Co2Ga5Zn (P42/m) by DFT (r2SCAN) -> plasma frequency 2.22 eV, rms Fermi velocity 3.73 ×10⁵ m/s, resistivity times mean free path 52.1 ×10⁻¹⁶ Ω m², lowest plasma frequency 2.00 eV, highest plasma frequency 2.62 eV, resistivity times mean free path along best axis 38.1 ×10⁻¹⁶ Ω m²
BaAg2SnGe (I4mm) by DFT (r2SCAN) -> plasma frequency 5.15 eV, rms Fermi velocity 8.52 ×10⁵ m/s, resistivity times mean free path 16.2 ×10⁻¹⁶ Ω m², lowest plasma frequency 4.62 eV, highest plasma frequency 6.07 eV, resistivity times mean free path along best axis 12.7 ×10⁻¹⁶ Ω m²